With DFT (r2SCAN), we obtain for LiSr₂AgO₄ (space group P4/mmm, tetragonal) (uniaxially strained by -3% along [001]) (remark: without LO-TO splitting) an ω_max(Γ) of 577 1/cm.
Calculations on Mo₂Si₃C₅ (space group R3m, rhombohedral) (uniaxially strained by -1.5% along [0001]) with DFT (r2SCAN) yield a unit cell dimension a of 3.110 angstrom, a length of lattice vector c of 40.31 angstrom, a density of 4.961 g/cc, a mean NN distance of 1.912 angstrom, a shortest bond length from Si to its first coordination sphere of 1.874 angstrom and a distance from Si to its farthest first-shell neighbor of 1.926 angstrom.
With MACE-MPA-0 (machine-learned potential), we obtain for CuGaSnTe₄ (space group I4̄, tetragonal) (remark: without LO-TO splitting) an ω_max(Γ) of 183 1/cm.
With PET-OMAD-S (machine-learned potential), we obtain for Ba2P (space group Fm-3m) a volume of 36 Å³ per atom.